First-principles data

r2SCAN predicts that monoclinic AcLu3O4Se2 in Cm has a hole eff. mass (directional harmonic avg.) of 0.789 mₑ, a highest Gamma-point phonon wavenumber of the calculated cell of 528.6 cm⁻¹ and a ΔH_mix relative to Ac2O2Se (P-3m1) and Lu2O2Se (P-3m1) of 70.35 meV/atom.

PBEsol gives RaPdF6 in R-3m a hole eff. mass (directional harmonic avg.) of 5.086 mₑ, a modulus of rigidity (Hill average) of 20.88 GPa, a Hill-averaged Young's modulus of 55.01 GPa, a C11 of 78.34 GPa and a C12 of 34.97 GPa.

r2SCAN predicts that Sr3La3P3Te2Se in Cm has a hole eff. mass (directional harmonic avg.) of 0.561 mₑ, a highest Gamma-point phonon wavenumber of the calculated cell of 247.8 cm⁻¹ and a ΔH_mix relative to SrLaPSe (R3m) and SrLaPTe (R3m) of 8.719 meV/atom.

r2SCAN predicts that tetragonal HgMg4S5 in I-4m2 (remark: doubtful) has a hole eff. mass (directional harmonic avg.) of 0.868 mₑ.

N12 predicts that triclinic InPS2Se2 in P1 (remark: doubtful) has a hole eff. mass (directional harmonic avg.) of 0.849 mₑ.

PBEsol+D3 gives tetragonal Sr2SiO4 in I4/mmm a hole eff. mass (directional harmonic avg.) of 1.087 mₑ, a modulus of rigidity (Hill average) of 93.32 GPa, a Hill-averaged Young's modulus of 232.3 GPa, a C11 of 256.6 GPa and a C12 of 98.32 GPa.

PBEsol predicts that Ba2AlSbO6 in Fm-3m (remark: doubtful) has a hole eff. mass (directional harmonic avg.) of 0.932 mₑ.

EV93 gives Cd2SbAsS4Br2 in Cm a hole eff. mass (directional harmonic avg.) of 1.172 mₑ.

PBEsol predicts that Pb3CdTe4 in C2/m (remark: doubtful: the gap is so narrow that the bands may be inverted) has a hole eff. mass (directional harmonic avg.) of 0.139 mₑ.

MS1 predicts that tetragonal Ba4CaBi2O2 in P4/mmm (remark: doubtful: the gap is so narrow that the bands may be inverted) has a hole eff. mass (directional harmonic avg.) of 0.109 mₑ.

r2SCAN gives rhombohedral Li4PbSb2 in R-3m a hole eff. mass (directional harmonic avg.) of 0.424 mₑ.

PBEsol+U gives Ba3ZnO4 in Cmmm a hole eff. mass (directional harmonic avg.) of 0.815 mₑ.

r2SCAN predicts that CsAg2I3 in Immm has a hole eff. mass (directional harmonic avg.) of 0.640 mₑ.

LDA predicts that KGaO2 in P63/mmc (remark: doubtful) has a hole eff. mass (directional harmonic avg.) of 1.516 mₑ.

r2SCAN gives SrGa2O4 in Fd-3m a hole eff. mass (directional harmonic avg.) of 2.699 mₑ.

mTASK predicts that trigonal MgZn7S8 in P3m1 has a hole eff. mass (directional harmonic avg.) of 0.541 mₑ.

PBEsol predicts that SrGaAlTeSe3 in Aem2 has a hole eff. mass (directional harmonic avg.) of 0.651 mₑ, a modulus of rigidity (Hill average) of 18.51 GPa, a Hill-averaged Young's modulus of 46.34 GPa, a νH of 0.252 and a speed of sound (longitudinal, polycrystalline) of 3.436 km s⁻¹.

r2SCAN+D3(BJ) gives Y4AlGaN6 in C2/m a hole eff. mass (directional harmonic avg.) of 0.542 mₑ and a highest Gamma-point phonon wavenumber of the calculated cell of 627.6 cm⁻¹.

PBEsol predicts that K2LiAgThO4 in Cm (remark: doubtful) has a hole eff. mass (directional harmonic avg.) of 3.854 mₑ.

MS0 gives triclinic BaCuO4 in P-1 (remark: doubtful) a hole eff. mass (directional harmonic avg.) of 2.739 mₑ.

LDA predicts that rhombohedral Zn7Se6Te in R3m (remark: doubtful: the gap is so narrow that the bands may be inverted) has a hole eff. mass (directional harmonic avg.) of 0.226 mₑ.

LDA gives hexagonal KBeAs in P-6m2 a hole eff. mass (directional harmonic avg.) of 0.377 mₑ.

mBEEF predicts that MgMoTeO6 in P312 has a hole eff. mass (directional harmonic avg.) of 1.398 mₑ.

r2SCAN predicts that rhombohedral KSbTe2 in R-3m (remark: doubtful) has a hole eff. mass (directional harmonic avg.) of 1.005 mₑ.

PBEsol+D3(BJ)-ATM predicts that K2YScTe4 in P2/m has a hole eff. mass (directional harmonic avg.) of 0.276 mₑ, a modulus of rigidity (Hill average) of 21.68 GPa, a Hill-averaged Young's modulus of 54.15 GPa, a νH of 0.249, a speed of sound (longitudinal, polycrystalline) of 3.672 km s⁻¹ and a polycrystalline transverse sound velocity of 2.124 km s⁻¹.

HSE06 gives In3AlAs3Sb in Pmm2 (remark: doubtful) a hole eff. mass (directional harmonic avg.) of 0.323 mₑ.

r2SCAN+rVV10 gives trigonal Pb2CdSSe2 in P-3m1 a hole eff. mass (directional harmonic avg.) of 0.367 mₑ.

r2SCAN gives orthorhombic CdZn3S2Se2 in Amm2 a hole eff. mass (directional harmonic avg.) of 0.370 mₑ.

optB86b-vdW gives BeHg2Te3 in Cmc21 a hole eff. mass (directional harmonic avg.) of 0.110 mₑ.

r2SCAN+D3(BJ)-ATM gives rhombohedral HgMg2S2Se in R3m a hole eff. mass (directional harmonic avg.) of 0.363 mₑ.

SCAN+rVV10 predicts that Li2BaSrSb2 in P-4m2 has a hole eff. mass (directional harmonic avg.) of 1.076 mₑ.

r2SCAN gives AgGeNO in Pmc21 a hole eff. mass (directional harmonic avg.) of 0.897 mₑ and a highest Gamma-point phonon wavenumber of the calculated cell of 899.5 cm⁻¹.